1. Li3BaNb4O12 (space group Im-3), neutral interstitial C atom (C(i)), vs. pure elements, 40 atoms/cell: rMS-RPBEl (remark: doubtful: it includes the strain energy of another functional's geometry) defect formation enthalpy ΔHf 4.6 eV
2. RbMgBiCl6 (space group P312), neutral Cl vacancy, 27-atom cell, from the pure elements: DFT-LDA (remark: doubtful: it includes the strain energy of another functional's geometry) defect formation enthalpy ΔHf 3.6 eV
3. Zr3NbC2N2 (space group R-3m), neutral Zr vacancy (V(Zr)) (next to 3 C and 3 N), vs. pure elements, 32 atoms/cell: r2SCAN meta-GGA defect formation enthalpy ΔHf 4.6 eV
4. Rb2NaIrCl6 (space group I4/m), neutral Cl interstitial (Cl(i)), vs. pure elements, 30 atoms/cell: DFT (PBEsol) defect formation enthalpy ΔHf 1.0 eV
5. Au2Ag (space group I41/amd), neutral Ag interstitial (Ag(i)), 24-site supercell, μ_Ag at the Ag-rich limit: r2SCAN meta-GGA defect formation enthalpy ΔHf 3.9 eV
6. vacancy-ordered double perovskite Rb2TeI6 (space group P4/mnc), neutral I-on-Te antisite, 36-atom cell, from the pure elements: PET-OMat-S (machine-learned potential) defect formation enthalpy ΔHf 1.9 eV
7. CuSeO4 (space group C2/c), neutral Cu vacancy, 36-atom cell, from the pure elements: r2SCAN meta-GGA defect formation enthalpy ΔHf 4.2 eV
8. Zr2S3 (space group C2/m), neutral Zr vacancy (V(Zr)) (site 1 of 3), 30-site supercell, μ_S at the S-rich limit: HSE06 hybrid DFT (remark: doubtful: it includes the strain energy of another functional's geometry) defect formation enthalpy ΔHf -1.5 eV
9. Ba2Ga7Sn (space group P-4m2), neutral Ba vacancy (V(Ba)), vs. pure elements, 30 atoms/cell: HSE06 hybrid DFT (remark: doubtful: it includes the strain energy of another functional's geometry) defect formation enthalpy ΔHf 3.0 eV
10. Au5Cu3 (space group Cmmm), neutral Cu vacancy (V(Cu)) (next to 10 Au and 2 Cu), 32-site supercell, μ_Au at the Au-rich limit: r2SCAN meta-GGA defect formation enthalpy ΔHf 0.3 eV
11. NaBaTa2O6 (space group Cmmm), neutral O vacancy (V(O)) (site 2 of 2), vs. pure elements, 30 atoms/cell: r²SCAN+D3(BJ) (remark: doubtful: it includes the strain energy of another functional's geometry) defect formation enthalpy ΔHf 7.1 eV
12. Ti2FeRh5B2 (space group P4/mbm), neutral Ti vacancy (V(Ti)), vs. pure elements, 40 atoms/cell: r2SCAN meta-GGA defect formation enthalpy ΔHf 2.7 eV
13. Mg2Zn3S2Te3 (space group Cm), neutral Te vacancy (V(Te)) (site 2 of 3), vs. pure elements, 30 atoms/cell: DFT (PBEsol) defect formation enthalpy ΔHf 2.2 eV
14. SrAu4Zn6 (space group P-6m2), neutral Zn-on-Au antisite defect (Zn(Au)) (8-fold site), vs. pure elements, 33 atoms/cell: HSE06 hybrid DFT (remark: doubtful: it includes the strain energy of another functional's geometry) defect formation enthalpy ΔHf 0.6 eV
15. Mg6LaCu2 (space group P4/mmm), neutral Mg-on-La antisite defect (Mg(La)), vs. pure elements, 72 atoms/cell: DFT (PBEsol) defect formation enthalpy ΔHf 1.2 eV
16. YLuO3 (space group R3c), neutral Y-on-Lu antisite defect (Y(Lu)), vs. pure elements, 30 atoms/cell: PET-OMat-S (machine-learned potential) defect formation enthalpy ΔHf 0.3 eV